Calculated properties

Compound	Symmetry	System	Functional	Remark	Result	observed
zirconia	P21/c	in the unit cell of TiO2	DFT (PBEsol)	doubtful	directionally averaged hole effective mass (harmonic mean) 2.612 mₑ	-
GeSi5N8	Pm	-	DFT (LDA)	-	directionally averaged hole effective mass (harmonic mean) 1.066 mₑ	-
cesium thallium trichloride	Fm-3m	uniaxial [110] strain of -1%	rSCAN	doubtful	directionally averaged hole effective mass (harmonic mean) 0.611 mₑ	-
yttrium orthoaluminate	C2/m	-	DFT (PBEsol)	doubtful	directionally averaged hole effective mass (harmonic mean) 1.348 mₑ	-
InB2N3	Amm2	-	DFT (LDA)	doubtful	directionally averaged hole effective mass (harmonic mean) 0.660 mₑ	-
B3 silver bromide	-	+0.5% (001) biaxial strain	PBEsol+D3(BJ)	-	directionally averaged hole effective mass (harmonic mean) 0.434 mₑ; strain-induced change in total energy -0.025 meV per atom; mean biaxial stress (tension positive) 0.018 GPa	unstrained AgBr (Fm-3m): hole mass 1.1 m_e (polaron mass, cyclotron resonance)
Al4As3Sb	Cm	+1% biaxial strain in the (010) plane	DFT (PBEsol)	-	directionally averaged hole effective mass (harmonic mean) 0.198 mₑ	-
LuGa2AlS6	R3	-	optB88-vdW	-	directionally averaged hole effective mass (harmonic mean) 1.041 mₑ	-
SiGe	P21/m	-1.2% (001) biaxial strain	DFT (PBE)	-	directionally averaged hole effective mass (harmonic mean) 0.145 mₑ; strain-induced change in total energy 3.558 meV per atom; mean biaxial stress (tension positive) -2.163 GPa	-
InGaAl2O6	R3	uniaxial [11-20] strain of +1.5%	DFT (LDA)	doubtful	directionally averaged hole effective mass (harmonic mean) 1.639 mₑ	-
hexagonal diamond (carbon)	-	-2% (0001) biaxial strain	DFT (PBE)	-	directionally averaged hole effective mass (harmonic mean) 0.455 mₑ; strain-induced change in total energy 20.05 meV per atom; mean biaxial stress (tension positive) -28.15 GPa	C (diamond, Fd-3m): hole mass 1.1 m_e (single crystal, 1e+16 carriers per cm³, 300 K, type IIb, p-type, optical)
Cs2RbInF6	Fm-3m	-4.5% uniaxial strain along [111], other dimensions held	DFT (PBEsol)	doubtful	directionally averaged hole effective mass (harmonic mean) 1.611 mₑ	-